Compound  Space group  Theory  Result
P$_{11}$H$_3$  Cm  r²SCAN+rVV10  intralayer electron effective mass 0.58 mₑ; m*$_{DOS}$ (electrons) 2.0 mₑ; effective DOS N$_c$ (T = 300 K) 7.2e+19 cm⁻³; E$_{CB2}$ − E$_{CB1}$ 0.00 eV; m$_h$* 0.69 mₑ; in-plane m$_h$* 0.51 mₑ
EuPS$_3$  P2$_1$/c  DFT-r2SCAN  number of electrons in occupied 5d states per Eu atom 1.2; number of electrons in occupied 4f states per Eu atom 7.0; occupied Eu 4f band center relative to the valence band maximum -0.08 eV; number of electrons in occupied 3p states per P atom 2.9; number of electrons in occupied 3p states per S atom 4.5; occupied S 3p band center relative to the valence band maximum -4.40 eV
strontium hexagallate magnetoplumbite  -  DFT-HSE06  theoretical min. direct gap 3.99 eV; theoretical band gap including spin-orbit coupling 4.00 eV
Tl$_4$N$_2$Br$_5$  C2/m  r²SCAN+rVV10  Im ε$_{inter}$ at ħω = 0.5 eV 13; Im ε$_{inter}$ at ħω = 0.75 eV 3.6; Im ε$_{inter}$ at ħω = 1 eV 1.3; Im ε$_{inter}$ at ħω = 1.25 eV 2.2; Im ε$_{inter}$ at ħω = 1.5 eV 2.0; Im ε$_{inter}$ at ħω = 2 eV 1.9
Pd8CuZn2  C2/m  DFT-r2SCAN  number of electrons in occupied 4d states per Pd atom 9.4; normalized first moment of the occupied Pd 4d projected density of states about E$_F$ -2.53 eV; number of electrons in occupied 3d states per Cu atom 9.8; normalized first moment of the occupied Cu 3d projected density of states about E$_F$ -1.94 eV; number of electrons in occupied 3d states per Zn atom 10; normalized first moment of the occupied Zn 3d projected density of states about E$_F$ -7.01 eV
Fr2TlCuF6  Fm-3m  DFT-HSE06  theoretical min. direct gap 2.03 eV; theoretical band gap including spin-orbit coupling 2.00 eV
Hf2Fe5GeB2  P4/mbm  DFT-r2SCAN  mean atomic volume 11.6 Å³ per atom
TlPuO(AsO$_4$)  C2/c  DFT-r2SCAN  energy above the convex hull 35 meV/atom; cohesive energy 4.89 eV atom⁻¹; crystal density 7.48 g/cm³; formation energy per atom including spin-orbit coupling -2.081 eV atom⁻¹
Ca2ZnIn  Fm-3m  DFT-r2SCAN  electronic DOS at the Fermi energy 0.50 per eV per atom
SrPd$_2$P$_2$  I4/mmm  DFT-r2SCAN  mean Bader effective charge Q$_B$ of Sr 1.40 e; mean Bader effective charge Q$_B$ of Pd -0.22 e; mean Bader effective charge Q$_B$ of P -0.48 e
SrCu2  P6/mmm  DFT-r2SCAN  mean Bader effective charge Q$_B$ of Sr 1.34 e; mean Bader effective charge Q$_B$ of Cu -0.67 e
WRhB  Cmcm  DFT-r2SCAN  B–B nearest-neighbor distance 1.74 Å; shortest Rh–B distance 2.19 Å; shortest W–B distance 2.40 Å
Ta3FeRu4  Pmmm  DFT-r2SCAN  mean Bader effective charge Q$_B$ of Ta 1.31 e; mean Bader effective charge Q$_B$ of Fe 0.38 e; mean Bader effective charge Q$_B$ of Ru -1.08 e
C$_8$H$_{18}$Cu$_2$I$_2$N$_2$  P2$_1$/c  r²SCAN+rVV10  energy separation between the two highest valence bands 0.00 eV
CaAg2AlS4  I-42m  DFT-r2SCAN  ρλ along the worst axis 75.5 ×10⁻¹⁶ Ω m²
Li2BaBe4O6  P4/ncc  DFT-r2SCAN  number of electrons in occupied 5p states per Ba atom 5.8; occupied Ba 5p band center relative to the valence band maximum -10.65 eV; number of electrons in occupied 2p states per O atom 5.1; occupied O 2p band center relative to the valence band maximum -2.08 eV